Computed values

Within HSE06@PBE, the GaP (110) surface (3.8 Å thick) is found to have a calculated smallest direct gap of 2.834 eV. Experiment gives bulk GaP (F-43m) a smallest direct gap of 2.77 eV (298 K, spectroscopic ellipsometry).
Within PBEsol, a (001)-oriented film of ClIn (thickness t ≈ 9 Å) is found to have a calculated smallest direct gap of 1.844 eV.
Within LDA (VWN), a sheet of 3R-WS2 in R3m (5 layers) is found to have a calculated smallest direct gap of 1.580 eV. As measured, bulk WS2 (3R, R3m) has a smallest direct gap of 2.06 eV (77 K, A exciton transition energy, exciton binding not added).
the ilmenite-type LiNbO3 (10-11) surface (13.0 Å thick) was studied in rev-vdW-DF2, where its calculated smallest direct gap equals 3.667 eV. Experiment gives bulk LiNbO3 (R3c) a smallest direct gap of 4.3 eV (single crystal, 298 K, direct transition).
An isolated sheet of Ge2S5Sc2 in P-3m1 (number of layers: 1) was studied in AM05, where its calculated smallest direct gap equals 0.981 eV.
Within HSE06@PBE, the GeNa2O4Zn (010) surface in C2/m (4.5 Å thick) is found to have a calculated smallest direct gap of 2.548 eV.
Within PBE, the (001) surface of HfZrO4 in P-421m (6.4 Å film) is found to have a calculated smallest direct gap of 4.019 eV.
Within PBE0@PBE, the AlB2P3 (110) surface in Cmc21 (5.2 Å thick) is found to have a calculated smallest direct gap of 2.508 eV.